ZrHfO4 in #7, Pt atom occupying a Hf lattice site (Pt_{Hf}), polar o-phase, (001) planes stacked Hf/Zr/Hf/Zr, q = 0 by r²SCAN (remark: such values missed their lab check, which had only other elements) → ΔEB(Zr 3d) w.r.t. perfect bulk (initial-state approx., 1 atom, 3.2 Å from defect center) 0.09 eV, Zr 3d core-electron binding energy shift ΔCEBE referenced to defect-free bulk (initial-state model, mean of 2 atoms at a distance of 3.4 Å from the defect centre) 0.01 eV, ΔEB(Hf 4f) w.r.t. perfect bulk (initial-state approx., 1 atom, 3.4 Å from defect center) 0.10 eV, ΔEB(Hf 4f) w.r.t. perfect bulk (initial-state approx., 1 atom, 3.6 Å from defect center) 0.01 eV, ΔEB(Zr 3d) w.r.t. perfect bulk (initial-state approx., 1 atom, 3.6 Å from defect center) -0.05 eV, ΔEB(Hf 4f) w.r.t. perfect bulk (initial-state approx., 1 atom, 3.8 Å from defect center) -0.28 eV
m-ZrO2, Te atom occupying an O lattice site (Te_{O}), charge state 0, at the O site coordinated by 3 Zr at 2.05–2.16 Å by r²SCAN (remark: such values missed their lab check, which had only other elements) → initial-state Zr 3d ΔBE referenced to the defect-free host (1 atom, distance to defect center 2.6 Å, algebraic minimum over 2 nonequivalent sites at that distance) -0.31 eV, Zr 3d BE shift vs. defect-free bulk in the initial-state approximation (single atom 2.6 Å from the defect centre, higher-valued of 2 environments at this distance) -0.23 eV, ΔEB(Zr 3d) w.r.t. perfect bulk (initial-state approx., 1 atom, 2.8 Å from defect center) 0.08 eV, ΔEB(Zr 3d) w.r.t. perfect bulk (initial-state approx., 1 atom, 2.9 Å from defect center) 0.00 eV, ΔEB(Zr 3d) w.r.t. perfect bulk (initial-state approx., 1 atom, 3.2 Å from defect center) 0.11 eV, ΔEB(Zr 3d) w.r.t. perfect bulk (initial-state approx., 1 atom, 3.4 Å from defect center) 0.26 eV